Ga4Rh2IrSr (R-3m), substitutional Ba on the Sr site, 1/4 substitution; DFT-r2SCAN; lattice parameter a: 4.212 Å; cell length c: 28.31 Å; mean dopant-site bond length (CN = 6): 3.269 Å; per-atom volume change ΔV/V_0: 1.470 %
ThFr2At6 (Fm-3m), substitutional Cl on the At site, 1/24 substitution; DFT-r2SCAN; lattice parameter a: 12.47 Å; average distance from the dopant site to its nearest neighbor: 2.635 Å; per-atom volume change ΔV/V_0: -0.812 %
cesium calcium iodide (Cmcm); DFT-HSE06; lattice parameter a: 4.687 Å; b lattice parameter: 16.16 Å; cell length c: 12.04 Å
Ga5Al2P4As3 (R3m), Ge substituting for Al (next to 1 As and 3 P), 1 in 6; DFT-r2SCAN; lattice parameter a: 3.934 Å; cell length c: 67.15 Å; mean dopant-site bond length (CN = 4): 2.462 Å; per-atom volume change ΔV/V_0: 0.334 %
AlGa2InP4 (P1); DFT-r2SCAN; lattice parameter a: 3.939 Å; b lattice parameter: 6.822 Å; cell length c: 6.835 Å
In2CuSbSe2 (F222); DFT-r2SCAN; lattice parameter a: 6.154 Å; b lattice parameter: 6.157 Å; cell length c: 17.72 Å; theoretical density: 5.669 g/cm3; ⟨d_NN⟩: 2.585 Å; average distance between Cu and its 4 nearest neighbours: 2.465 Å
ScGa5Al2N8 (Cm), Fe substituting for Ga (site 5 of 5), 1 in 10; DFT-r2SCAN; lattice parameter a: 21.38 Å; b lattice parameter: 3.205 Å; cell length c: 5.568 Å; mean dopant-site bond length (CN = 4): 1.976 Å; per-atom volume change ΔV/V_0: 0.236 %
Pd3Fr2Te4 (Fmmm); DFT-r2SCAN; lattice parameter a: 6.995 Å; b lattice parameter: 12.04 Å; cell length c: 15.17 Å
Rb3KZn2Ge2 (Pm); DFT-r2SCAN; lattice parameter a: 6.588 Å; b lattice parameter: 6.310 Å; cell length c: 6.823 Å
Ru5NbTa2Ti2 (P4/mmm); DFT-r2SCAN; lattice parameter a: 3.067 Å; cell length c: 16.27 Å; theoretical density: 11.45 g/cm3; ⟨d_NN⟩: 2.672 Å; minimum distance between any two atoms: 2.634 Å
Ba5Rh2Au (Fmmm), Ga substituting for Au, 1 in 4; DFT-r2SCAN; lattice parameter a: 11.89 Å; b lattice parameter: 11.86 Å; cell length c: 15.63 Å; mean dopant-site bond length (CN = 10): 3.671 Å; per-atom volume change ΔV/V_0: 0.555 %
Zr2Hf2C3O (R-3m); DFT-r2SCAN; lattice parameter a: 3.295 Å; cell length c: 32.13 Å
Na2ThF6 (P321), S substituting for F (3-fold site), 1 in 18; DFT-HSE06; lattice parameter a: 6.086 Å; cell length c: 3.887 Å; mean dopant-site bond length (CN = 3): 2.755 Å; per-atom volume change ΔV/V_0: 4.272 %
V5S4 (I4/m), Ag substituting for V (12-fold site), 1 in 15; DFT-r2SCAN; lattice parameter a: 9.028 Å; cell length c: 3.147 Å; mean dopant-site bond length (CN = 12): 2.663 Å; per-atom volume change ΔV/V_0: 1.577 %
hawleyite (cadmium sulfide), substitutional Pt on the Cd site, 1/16 substitution; DFT-r2SCAN; lattice parameter a: 5.863 Å; mean dopant-site bond length (CN = 4): 2.398 Å; per-atom volume change ΔV/V_0: -1.225 %
L12 MnNi3 (Pm-3m), Li substituting for Ni, 1 in 24; DFT-r2SCAN; lattice parameter a: 3.553 Å; mean dopant-site bond length (CN = 12): 2.530 Å; per-atom volume change ΔV/V_0: 0.430 %
GaInRh2Zr2 (Amm2); DFT-r2SCAN; lattice parameter a: 3.040 Å; b lattice parameter: 4.511 Å; cell length c: 7.782 Å; theoretical density: 8.914 g/cm3; ⟨d_NN⟩: 2.711 Å; average distance between Ga and its 3 nearest neighbours: 2.599 Å
Pt4Mo (I4/m); DFT-r2SCAN; lattice parameter a: 6.237 Å; cell length c: 3.905 Å; theoretical density: 19.16 g/cm3; ⟨d_NN⟩: 2.743 Å; minimum distance between any two atoms: 2.739 Å
FeSr4SbO8 (Cmmm); DFT-r2SCAN (remark: not the ground state); lattice parameter a: 5.603 Å; b lattice parameter: 12.58 Å; cell length c: 5.601 Å
AlAgSiO4 (I-4), substitutional Sn on the Al site, 1/5 substitution; DFT-r2SCAN; lattice parameter a: 5.041 Å; cell length c: 7.727 Å; mean dopant-site bond length (CN = 4): 2.053 Å; per-atom volume change ΔV/V_0: 3.465 %
Sr2Pt4Si3 (I-4m2); DFT-r2SCAN; lattice parameter a: 4.174 Å; cell length c: 20.11 Å; theoretical density: 9.853 g/cm3; ⟨d_NN⟩: 2.599 Å; minimum distance between any two atoms: 2.402 Å
BiPbPO5 (P-1); DFT-HSE06; lattice parameter a: 5.987 Å; b lattice parameter: 6.994 Å; cell length c: 7.015 Å; theoretical density: 6.983 g/cm3; ⟨d_NN⟩: 1.788 Å; average distance between P and its 4 nearest neighbours: 1.542 Å
Nb5Te4 (I4/m), substitutional Ni on the Nb site (7-fold site), 1/15 substitution; DFT-r2SCAN; lattice parameter a: 10.36 Å; cell length c: 3.739 Å; mean dopant-site bond length (CN = 7): 2.694 Å; per-atom volume change ΔV/V_0: 0.263 %
PtNbB (Cmcm), substitutional P on the B site, 1/10 substitution; DFT-r2SCAN; lattice parameter a: 3.481 Å; b lattice parameter: 13.93 Å; cell length c: 3.191 Å; mean dopant-site bond length (CN = 2): 1.976 Å; per-atom volume change ΔV/V_0: 1.728 %